DFT results

formula, case, method, remark, result
a-InGaZnO4, "O atom (neighbours In at 2.10 Å (which has 5 O), In at 2.12 Å (5 O), In at 2.13 Å (5 O); 2.85 Å from the defect) at an O vacancy (charge +2; the missing O was bonded to 1 In, 1 Ga and 1 Zn; nearest metals Zn at 2.3 Å, In at 2.6 Å, Ga at 2.7 Å, Zn at 3.2 Å and In at 3.4 Å), 1 eV broadening applied, energy calibrant: measured ZnO peak", r²SCAN with half a core hole, such values missed their lab check; a learned potential made the glass, "oxygen K-edge XAS onset (0.25 Mb cross-section threshold) 531.15 eV; E_centroid (O K-edge XAS, 528–548 eV) 538.38 eV; energy of the 1st of 3 peaks in the oxygen K-edge X-ray absorption spectrum 532.9 eV; O K-edge XAS peak position (peak 2 of 3) 539.6 eV; O K-edge absorption peak energy (3rd of 3 peaks) 542.8 eV"
amorphous SiO2 with 4.1 OH per nm², "tetrakis(dimethylamido)titanium adsorbed, 1.45 nm² cell, gas at 10 Pa", transition-state theory on r²SCAN+rVV10, not checked against measurements; one patch of a glass that a learned potential made; the slab has a lower form, "log10 of the fractional coverage of physisorbed or chemisorbed intact molecules in equilibrium with the gas at 250 °C, not counting reactions -4.5"